DFT results

r²SCAN+rVV10 run on polar Pca2_1 ZrO₂(001) slab between the (110) faces of two platinum electrodes shorted together, 8 cation planes thick, fcc Pt strained to fit the film, abrupt single-domain model, polarization counted from cubic fluorite, polarized from bottom to top, with one O moved from the film's outermost layer into the electrode at the top interface, one per 80 Å², neutral cell (remark: this method missed its lab check; the electrode is strained by up to 5.3%; an electrode reconstructed; the defect may be spread over several sites; includes a change in the film far from the defect) finished: E(O moved into electrode) − E(O on its original site) = 3.08 eV